Simulation summary

NbNi2Pd (Pmmn)
functional: DFT (r2SCAN)
worst-axis resistivity scaling figure of merit ρ0 × λ: 23.4 ×10⁻¹⁶ Ω m²

Ti3AuO (Cmcm)
functional: DFT (r2SCAN)
worst-axis resistivity scaling figure of merit ρ0 × λ: 42.7 ×10⁻¹⁶ Ω m²

Pd2Pt3Ag (P4/mmm)
functional: DFT (r2SCAN)
worst-axis resistivity scaling figure of merit ρ0 × λ: 12.6 ×10⁻¹⁶ Ω m²
degree of spin polarization of the current: 11 %

IrPd4Pt4 (I4/mmm)
functional: DFT (r2SCAN)
worst-axis resistivity scaling figure of merit ρ0 × λ: 6.63 ×10⁻¹⁶ Ω m²
degree of spin polarization of the current: 9 %

AgCuSn2S4 (Fmm2)
functional: DFT (r2SCAN)
worst-axis resistivity scaling figure of merit ρ0 × λ: 304 ×10⁻¹⁶ Ω m²

Sc2IrSi2 (C2/m)
functional: DFT (r2SCAN)
worst-axis resistivity scaling figure of merit ρ0 × λ: 31.5 ×10⁻¹⁶ Ω m²

CaRhGa3 (I4mm)
functional: DFT (r2SCAN)
worst-axis resistivity scaling figure of merit ρ0 × λ: 12.5 ×10⁻¹⁶ Ω m²

SrCoNiSi2 (I-4m2)
functional: DFT (r2SCAN)
worst-axis resistivity scaling figure of merit ρ0 × λ: 21.1 ×10⁻¹⁶ Ω m²

TiGa2Al (I-4m2)
functional: DFT (r2SCAN)
worst-axis resistivity scaling figure of merit ρ0 × λ: 15.6 ×10⁻¹⁶ Ω m²

Ba2ZnIn3Ga4 (P-4m2)
functional: DFT (r2SCAN)
worst-axis resistivity scaling figure of merit ρ0 × λ: 39.1 ×10⁻¹⁶ Ω m²

Ni6SiAs (P4/mmm)
functional: DFT (r2SCAN)
worst-axis resistivity scaling figure of merit ρ0 × λ: 22.9 ×10⁻¹⁶ Ω m²

NdNi4B (P6/mmm)
functional: DFT (r2SCAN)
worst-axis resistivity scaling figure of merit ρ0 × λ: 29.4 ×10⁻¹⁶ Ω m²

Nb4Rh3Ir (Pmmm)
functional: DFT (r2SCAN)
worst-axis resistivity scaling figure of merit ρ0 × λ: 8.39 ×10⁻¹⁶ Ω m²

SrPt6Ga12 (R-3m)
functional: DFT (r2SCAN)
worst-axis resistivity scaling figure of merit ρ0 × λ: 57.3 ×10⁻¹⁶ Ω m²

Mg2ZrCo (P4mm)
functional: DFT (r2SCAN)
worst-axis resistivity scaling figure of merit ρ0 × λ: 31.8 ×10⁻¹⁶ Ω m²

Nb14InSn (Cmmm)
functional: DFT (r2SCAN)
worst-axis resistivity scaling figure of merit ρ0 × λ: 12.8 ×10⁻¹⁶ Ω m²

TbAuSn (P63mc)
functional: DFT (r2SCAN)
worst-axis resistivity scaling figure of merit ρ0 × λ: 177 ×10⁻¹⁶ Ω m²

YOsB2 (Pnma)
functional: DFT (r2SCAN)
worst-axis resistivity scaling figure of merit ρ0 × λ: 38.9 ×10⁻¹⁶ Ω m²

Y4Ru3Ag (P4/mmm)
functional: DFT (r2SCAN)
worst-axis resistivity scaling figure of merit ρ0 × λ: 16.9 ×10⁻¹⁶ Ω m²

Y6C2PTe3 (C2/m)
functional: DFT (r2SCAN)
worst-axis resistivity scaling figure of merit ρ0 × λ: 64.9 ×10⁻¹⁶ Ω m²

Ba2Ga5Sn3 (P-4m2)
functional: DFT (r2SCAN)
worst-axis resistivity scaling figure of merit ρ0 × λ: 183 ×10⁻¹⁶ Ω m²

MgRhIr2 (Imma)
functional: DFT (r2SCAN)
worst-axis resistivity scaling figure of merit ρ0 × λ: 8.56 ×10⁻¹⁶ Ω m²

Ta5Mo4Fe (P4/mmm)
functional: DFT (r2SCAN)
worst-axis resistivity scaling figure of merit ρ0 × λ: 24.0 ×10⁻¹⁶ Ω m²

La3Au4Zn2 (C2/m)
functional: DFT (r2SCAN)
worst-axis resistivity scaling figure of merit ρ0 × λ: 21.5 ×10⁻¹⁶ Ω m²

SrPd4BiAs2 (P4/mmm)
functional: DFT (r2SCAN)
worst-axis resistivity scaling figure of merit ρ0 × λ: 19.6 ×10⁻¹⁶ Ω m²

CaPdAs (P63/mmc)
functional: DFT (r2SCAN)
worst-axis resistivity scaling figure of merit ρ0 × λ: 25.6 ×10⁻¹⁶ Ω m²

TbPt2Ge2 (P4/nmm)
functional: DFT (r2SCAN)
worst-axis resistivity scaling figure of merit ρ0 × λ: 25.8 ×10⁻¹⁶ Ω m²

Sc3MgPd12 (P4/mmm)
functional: DFT (r2SCAN)
worst-axis resistivity scaling figure of merit ρ0 × λ: 15.8 ×10⁻¹⁶ Ω m²

PdPt4Cu (P4/mmm)
functional: DFT (r2SCAN)
worst-axis resistivity scaling figure of merit ρ0 × λ: 8.07 ×10⁻¹⁶ Ω m²
degree of spin polarization of the current: 6 %

TmPt2Sn (P63/mmc)
functional: DFT (r2SCAN)
worst-axis resistivity scaling figure of merit ρ0 × λ: 26.5 ×10⁻¹⁶ Ω m²

La10Ge3Te3 (P-62m)
functional: DFT (r2SCAN)
worst-axis resistivity scaling figure of merit ρ0 × λ: 52.5 ×10⁻¹⁶ Ω m²
degree of spin polarization of the current: 54 %

La3RuTl (P63/m)
functional: DFT (r2SCAN)
worst-axis resistivity scaling figure of merit ρ0 × λ: 58.0 ×10⁻¹⁶ Ω m²